DFT results

With ωB97M-V//ωB97X-D3(BJ), we obtain for the gas-phase electron-impact dissociative ionization e + MoI2 → MoI⁺ + I + 2e (remark: not checked against measurements; includes a large, rough spin-orbit shift) a minimum energy thermochemically required for the reaction at 0 K of 10.31 eV.
With ωB97M-V//ωB97X-D3(BJ), we obtain for the gas-phase ion-pair formation e⁻ + BH2(OtBu) → BH(OtBu)⁺ + H⁻ + e⁻ (remark: not checked against measurements) a minimum energy thermochemically required for the reaction at 0 K of 9.30 eV.
With ωB97M-V//ωB97X-D3(BJ), we obtain for the gas-phase electron-impact dissociative ionization CH3I + e⁻ → I⁺ + CH3 + 2e⁻ a minimum energy thermochemically required for the reaction at 0 K of 12.64 eV.
With B2GP-PLYP-D3(BJ)//ωB97X-D3(BJ), we obtain for electron-impact ion-pair formation from gas-phase CdCl2 giving CdCl⁺ and Cl⁻ (remark: not checked against measurements) a minimum energy thermochemically required for the reaction at 0 K of 8.96 eV.